Simulation summary

1. a 3-layer stack of MoS2 in AbA BaB AbA stacking, sites lettered from the bottom, anions in capitals: r2SCAN+rVV10 (remark: not checked against measurements) site-averaged electrostatic potential difference φ_2 − φ_1 (layers indexed bottom to top) 7.2 mV, upward e⁻ transfer (layer 1 → layer 2) -0.07 ×10¹² cm⁻², site-averaged electrostatic potential difference φ_3 − φ_2 (layers indexed bottom to top) -7.2 mV, upward e⁻ transfer (layer 2 → layer 3) 0.07 ×10¹² cm⁻²
2. gallium phosphide in No. 216, non-dissociated screw dislocation, Burgers vector 1/2⟨110⟩, line along ⟨110⟩, core structure: shuffle set, in the middle of a six-membered ring, dipole array with cores 19 Å apart: r2SCAN (remark: not checked against measurements) dislocation core energy per unit length (core radius rc = b) 0.520 eV/Å, dislocation line energy (core + elastic) 0.955 eV/Å, Kb²/4π 0.403 eV/Å, dislocation formation volume per unit length 1.1 Å³/Å
3. In on Al's site near the interface of amorphous Al2O3 on amorphous InGaZn4O7, 5.3 Å into the amorphous Al2O3 from interface 1, at a site bonded to 4 O: TASK (remark: one site in one model; shallow levels aren't counted) stable defect charge from VBM to CBM of amorphous InGaZn4O7 0.00 e
4. Mo(110) with adsorbed MoCl3: rev-vdW-DF2 (remark: this method missed its lab check; some starts fell apart, so it may be short-lived) energy of adsorption (negative = exothermic) -4.92 eV, formation energy with Mo(s), HCl(g) and H2(g) as reference states -3.84 eV
5. perovskite SrTiO3 with 1 Ti vacancy and 2 O vacancies in 8 formula units, lowest arrangement found, stress-free: HSE06 on r2SCAN+rVV10 geometries (remark: not checked against measurements) energy relative to 0.875 perovskite SrTiO3 + 0.125 rock-salt SrO 318.7 meV per formula unit
6. isolated neutral Lu–Bi atom pair, lowest state identified, spin-unrestricted SCF: scalar-relativistic r2SCAN expectation value of the total spin-squared operator S² at r = 0.45 Å 0.00, expectation value of the total spin-squared operator S² at r = 0.5 Å 2.01, expectation value of the total spin-squared operator S² at r = 0.6 Å 2.04, expectation value of the total spin-squared operator S² at r = 0.7 Å 2.01, expectation value of the total spin-squared operator S² at r = 0.8 Å 2.01, expectation value of the total spin-squared operator S² at r = 0.9 Å 2.01
7. hydroxylated anatase TiO2 (001) facet with 4.7 singly coordinated OH groups per nm², C atom (in C11H24HfN3; bonded to H, 2 C and Hf; one of 5 alike) of reacted HfCp(NMe2)3 (turned into C11H24HfN3 (with H from the slab, on O)), θ = 0.78 nm⁻²: r2SCAN+rVV10 (remark: the real surface's full reconstruction is left out; other products may be lower) C-H bond distance 1.08 Å, lower end of the C–C bond-length range 1.41 Å, length of the longest carbon–carbon bond 1.42 Å, C-Hf bond distance 2.49 Å, height relative to the topmost heavy atom of the surface before adsorption 3.4 Å
8. D022 Al3Ta in I4/mmm, D022 structure: r2SCAN + spin-orbit coupling (remark: not checked against measurements) total EPC strength λ 0.159, a-axis transport EPC constant 0.134, λtr along the c axis 0.194, ω_log 27.8 meV
9. gas-phase reaction SiH3Cl → SiHCl + H2: CCSD(T)//PBE0-D3(BJ) reaction enthalpy at 298 K 196.2 kJ/mol
10. bare non-crystalline InGaZnO4, surface O atom (bonded to In, and to C and Al of the adsorbate; 0.7 Å above the adsorbate-free surface's top heavy atom) beside reacted AlMe2Cl (split into CH3AlCl (on O) and CH3 (on O)), θ = 0.86 nm⁻²: HSE06 ΔSCF on r2SCAN+rVV10 geometries (remark: its lab check passed, but had no case like this; one small patch, and a learned potential made the glass; other products may be lower) O 1s XPS binding energy referred to the vacuum level of the surface before adsorption and calibrated to a single measured peak 538.19 eV, O 1s binding energy shift relative to the substrate peak 2.14 eV
11. normal-density amorphous SiO2 generated by bond switching, one H2O molecule, diffusion bottleneck in a single cell, its center 2.47 Å from the closest atom of the guest-free glass, closest contact d(H–O) = 1.75 Å: r2SCAN on r2SCAN+rVV10 geometries (remark: not checked against measurements; the glass is a bond-switching model; a lower path may be missing) Ea for permeation (highest transition state on the easiest route through the glass vs. the free gas) 0.07 eV, bottleneck energy of the easiest diffusion path through the glass, relative to the most stable site 0.42 eV
12. third transition state of the Si-O cleavage reaction in the aqueous etching of SiO2 by HF (modeled with the Si(OH)2F-OSi(OH)3 cluster), 3 further explicit waters, etchant at 1 mol/L, associative path; at this point: Si-O breaks: B3LYP-D4/C-PCM Si-O bond distance (bond to the leaving group) 2.277 Å, imaginary frequency magnitude 92 cm-1
13. Ge(100)(2×1) with two Cl atoms per dimer (one on each Ge), etch step (*Ge)2(*GeCl)GeCl + Br2(g) → (*Ge)2GeBrCl + *GeBrCl (Br2 breaking the Ge-Ge dimer bond), cell area 1.28 nm²: r2SCAN+rVV10 (remark: not checked against measurements) adsorption energy of the pre-reaction complex (negative if exothermic) -0.21 eV, relative energy of the product (separated reactants = 0) -1.01 eV
14. the aqueous oxidation of the Si-Si bond of Si(SiH3)2(OH)-SiH3 (a cluster model of silicon) by peracetic acid with HF, 3 further explicit waters, etchant at 1 mol/L, its parts already together, an alternative to the lowest path found, one-step oxidation: ωB97M-V/C-PCM//B3LYP-D4 (remark: this method missed its lab check) overall free-energy barrier ΔG‡ (25 °C, largest climb from the reactants or any earlier minimum) 97.2 kJ/mol
15. bulk GaAs (F-43m) in which 3.7% of the arsenic sites are occupied by selenium (impurity density 8.1×10²⁰ cm⁻³), periodically doped with neutral impurities, r2SCAN cell parameters from before doping, excluding SOC: r2SCAN (remark: not checked against measurements) EF − EC (rigid-band approximation, undoped host at the same electron concentration) 0.783 eV, g(EF) of the undoped host in the rigid-band model at equal electron concentration 3.8e+21 per eV per cm³
16. Ru(0001) (clean surface), reaction HfCl4 → HfCl3* + Cl* at a full inhibitor layer of C6H6 (bound by C6H6 → C6H6*; 2.5 per nm²), less one molecule per cell,, surface cell area 1.57 nm², p = 10 Pa: transition-state theory on optB88-vdW//r2SCAN+rVV10 (remark: not checked against measurements; no saddle was found; the inhibitors move aside, over an unknown barrier; the products lie above the transition state; with estimated vibrations) log10 of the forward turnover frequency in s⁻¹ at 250 °C, neglecting the reverse reaction 4.1
17. near-interface V_N, Si3N4 on the polar faces of Al0.25Ga0.75N, 2.3 Å into amorphous Si3N4 from interface 2 (N face, (000-1), of Al0.25Ga0.75N), site bonded to 3 Si: TASK (remark: one site in one model; a nearby site is lower; a lower state of another sort isn't counted; the defect moves or rebonds away from this site; not converged with the cell's size; the same calculation in HSE06 missed its lab check) effective correlation energy U_eff at charge state 0 -0.71 eV, effective correlation energy U_eff at charge state -1 3.28 eV
18. conversion of adsorbed C5H4Et and one O adatom into the adsorbates cyclo[C(CHCH3)CHCHCHCH] and OH on Co(0001): rev-vdW-DF2 (remark: this method missed its lab check) ΔE‡ from the separately adsorbed reactants 1.13 eV
19. monoclinic HfO2 in P21/c, Si on Hf's site next to interstitial Cu, charge +3, C1 symmetry, atom: the defect's Si, with 5 O and 1 Cu as neighbours: r2SCAN Einstein wavenumber ν̃_E in the stiffest direction with the remaining atoms held fixed 585 cm-1, Einstein wavenumber along the intermediate principal axis (all other atoms fixed) 553 cm-1, lowest principal Einstein frequency of the atom with the rest of the lattice held fixed 457 cm-1
20. cyclo-CH2CH2CH2CH2CH_ads at the Si/Ti-terminated Ti5Si3(0001) surface: optB88-vdW//rev-vdW-DF2 (remark: the same calculation in rev-vdW-DF2 missed its lab check; the program warned about an electronic state) formation energy referenced to gas-phase CH4 and H2 2.23 eV
21. the reaction CH3NH* → CH3* + NH* on Ni/Si-terminated NiSi(111): rev-vdW-DF2 (remark: not checked against measurements) ΔrE for separately adsorbed species -0.91 eV
22. amorphous Al2O3 with 7.2 OH per nm², H2 adsorbed on a full inhibitor layer of CF3COOH (bound by CF3COOH + OH* → C2O2F3* + H2O; 3.6 per nm²), 1.11 nm² cell: r2SCAN+rVV10 (remark: one patch of a glass that a learned potential made; the slab has a lower form) Δμz of the cell on adsorption, with z along the outward normal and positive meaning positive end outward 0.06 e Å, ZPE correction to E_ads 0.07 eV, ΔS_ads (harmonic, 250 °C, 1 bar) -88 J/(mol K)
23. gas-phase ion-pair dissociation e⁻ + CH2FCF3 → CH2FCF2⁺ + F⁻ + e⁻, parent molecule: 1,1,1,2-tetrafluoroethane: PBE0-D3(BJ)//ωB97X-D3(BJ) (remark: not checked against measurements) 0 K thermochemical threshold energy 10.31 eV
24. the gas-phase dissociation GeH2(AsH3)⁻ (rearranged) → GeH2⁻ + AsH3: ωB97M-V//ωB97X-D3(BJ) (remark: not checked against measurements) 0 K dissociation energy 0.24 eV
25. bare RuAl(110), surface Al atom (bonded to 6 Ru and 4 Al, and to B of the adsorbate; level with the adsorbate-free surface's top heavy atom) beside intact adsorbed BH3, coverage 1.00 per nm²: RPBE ΔSCF on r2SCAN+rVV10 geometries (remark: its lab check passed, but had no case like this; partly dissociated, with a bond stretched by over 18%) Al 2p3/2 binding energy shift relative to the substrate peak 0.28 eV
26. gaseous TiF4, 10 Pa in 100 Pa N2: PBE0-D3(BJ) (remark: not checked against measurements) log10 of the thermodynamic equilibrium fraction of formula units found as monomers at T = 100 °C 0.0, log10 of the thermodynamic equilibrium fraction of formula units found as monomers at T = 200 °C 0.0, log10 of the thermodynamic equilibrium fraction of formula units found as monomers at T = 300 °C 0.0, log10 of the thermodynamic equilibrium fraction of formula units found as monomers at T = 400 °C 0.0
27. diamond cubic silicon in No. 227, substitutional C impurity adjacent to a Cr interstitial defect, defect charge 0, Cs point symmetry: PBEsol at r2SCAN's lattice (remark: further local modes may be missing) mean C–Si distance over 3 neighbors of the defect C atom in a 64-site cell with one k-point 1.951 Å
28. nickel monoaluminide (111) surface in No. 221, 16.5 Å slab model cleaved along a stepped path, 4.05 Å by 7.01 Å cell, Ni atom 1.33 Å deeper than the atom nearest the vacuum: r2SCAN QTAIM atomic charge -1.53 e, minimum Ni-Al distance 2.471 Å
29. cyclo[C(CHCH)CCHCHCH]* → cyclo[C(CCH)CCHCHCH]* + H* on Rh(211): rev-vdW-DF2 (remark: not checked against measurements) ΔrE for separately adsorbed species -0.21 eV
30. the gas-phase dissociation TiFCl → TiF + Cl: CCSD(T)//ωB97X-D3(BJ) (remark: not checked against measurements) bond cleavage energy at 0 K 5.08 eV
31. carbon in No. 227, substitutional Be impurity, net charge -2 per defect, number density 1 x 10^20/cm^3, scattering by free charge carriers excluded: PBEsol (partly with r2SCAN force constants) + T-matrix and Boltzmann transport (remark: the same calculation in r2SCAN missed its lab check on dopants that give free carriers; from a small supercell, whose images affect the defect strongly) phonon thermal conductivity kph at room temperature for a Casimir length of 20 nm 72.1 W/(m·K), phonon thermal conductivity kph at room temperature for a Casimir length of 100 nm 239 W/(m·K), phonon thermal conductivity kph at room temperature for a Casimir length of 1000 nm 674 W/(m·K)
32. hexagonal boron nitride, W dopant on a B site, Δμi = 0 for all elements, relative to the elemental phases: HSE06 (remark: a hybrid suits this metal reservoir poorly; not checked against measurements) E_f(q = -2, EF = E_VBM) 17.36 eV